| Compound | Functional | Electronic contribution to the dielectric constant |
|---|---|---|
| cubic sodium tungstate | r2SCAN0 | 2.61 |